First-principles data

orthorhombic BaO7Sb2Sr in Amm2 was studied in MACE-MPA-0 (machine-learned potential), where its bulk modulus K equals 106 GPa.
Within PET-OMat-S (machine-learned potential), tetragonal Al2NbNi in I-4m2 is found to have a ΔEf of -0.28 eV/atom.
Within SevenNet-0 (machine-learned potential), hexagonal Fe6GaGe in P-6m2 is found to have a Debye temperature (elastic) of 314.6 K.
Within hybrid DFT (HSE06), monoclinic CaGa2La2Ni4(010) surface in C2/m (film thickness 4.1 Å) is found to have a density of electronic states g(E) within roughly 0.2 eV on either side of the Fermi level of 0.493 states/eV per atom.
Neutral Vac_{Ge} in tetragonal FeGe2LaRu in I-4m2 (calculated in a cell of 25 atoms) was studied in HSEsol, where its density of electronic states g(E) within roughly 0.4 eV on either side of the Fermi level equals 0.419 states/eV per atom, its degree of spin polarisation around EF equals 10.63 %, its total spin moment per cell equals 12.34 Bohr magnetons and its maximum site-projected spin moment equals 3.118 Bohr magnetons.
N substituting for S (next to 2 S) in KTlS3 in Cc (1 in 18) was studied in DFT (r2SCAN), where its total spin moment per cell equals 1 Bohr magnetons and its maximum site-projected spin moment equals 0.417 Bohr magnetons.
trigonal Co3FePd2 in P-3m1 was studied in hybrid DFT (HSE06) (remark: doubtful: it includes the strain energy of another functional's geometry), where its ΔEf equals -0.11 eV/atom.
Within DFT (r2SCAN), neutral P_{Al} (site 1 of 2) in orthorhombic Al3Ga4P7 in Imm2 (28 atoms per supercell, pure elements as reference) is found to have a formation enthalpy of 3.60 eV.
Sr_{Sc} in orthorhombic CaCuS3Sc in Cmcm (substituted fraction x = 1/6) was studied in PET-MAD-S 1.6 (machine-learned potential), where its substitutional energy equals 1.26 eV.
A slab model of the (11-20) surface of CTaTiZn (film thickness ~9 Å, plane indexed on the ordered lattice) was studied in HSE12s+SOC, where its density of electronic states g(E) within roughly 0.2 eV on either side of the Fermi level equals 0.404 states/eV per atom.
I_{Te} (site 2 of 2) in monoclinic Nb2Te in C2/m (substituted fraction x = 1/12) was studied in BLYP (remark: doubtful: it includes the strain energy of another functional's geometry), where its substitutional energy equals 0.97 eV.
Within DFT (LDA), monoclinic Ag8In2Mg(110) surface in C2/m (film thickness 8.1 Å) (remark: doubtful: it includes the strain energy of another functional's geometry) is found to have a surface formation energy of 1.40 J m-2.
The (100) surface of Pd7Cu5 in C2/m (10.8 Å film) was studied in DFT (PBEsol), where its surface formation energy equals 1.93 J m-2.
Within TPSS, neutral Vac_{Mg} (3-fold site) in monoclinic Al2CaMg2N4 in Cm (calculated in a cell of 27 atoms) is found to have a total spin moment per cell of 2 Bohr magnetons and a maximum site-projected spin moment of 0.378 Bohr magnetons.
Within DFT (LDA), rutile germanium dioxide(100) surface in P42/mnm (film thickness 6.6 Å) is found to have a conduction band minimum below the vacuum level of 6.37 eV.
The (100) surface of SrInP in P4/nmm (10.7 Å film) was studied in DFT (r2SCAN), where its surface formation energy equals 0.78 J m-2.
orthorhombic Nb3Pt12Ta in Fmm2 was studied in PET-OMat-S (machine-learned potential), where its Voigt–Reuss–Hill shear modulus equals 95.86 GPa, its Hill-averaged Young's modulus equals 254.9 GPa, its maximum zone-centre vibrational frequency of the computational cell equals 199.3 cm⁻¹, its enthalpy of mixing ΔH_mix from the Pmmn end members TaPt3 and NbPt3 equals -0.357 meV per atom, its ν (Hill average) equals 0.329 and its longitudinal sound speed in the polycrystalline material equals 4.543 km/s.
Within DFT (r2SCAN), neutral Cu_{i} in kaliochalcite (Cu2H3KO10S2) (calculated in a cell of 36 atoms) is found to have a calculated largest spacing between adjacent energy levels near the Fermi level of 2.372 eV and a calculated electronic gap between occupied and empty levels of 0.000 eV.
orthorhombic AgMo6(010) surface in Fmmm (film thickness 6.6 Å) was studied in BEEF-vdW, where its work function φ equals 4.86 eV.
monoclinic Al8As3P5 in Cm was studied in PET-OMat-S (machine-learned potential), where its ΔEf equals -0.56 eV/atom.
The (010) surface of V3WRu2 in Cmmm (19.1 Å film) was studied in optPBE-vdW, where its calculated bandgap energy equals 0.00 eV.
Within r2SCAN+D3(BJ)-ATM, the (100) surface of Ag7In3 in C2/m (21.9 Å film) is found to have a work function φ of 4.17 eV.
Within N12-SX, a slab model of the (001) surface of Br6Tl2Zr (ca. 12 Å thick, in the ordered crystal's own setting, outermost Br sites occupied by Cl) is found to have a calculated minimum vertical band gap of 3.784 eV.
monoclinic Br6KRb5 in Cm was studied in DFT (PBEsol), where its bulk modulus K equals 14 GPa.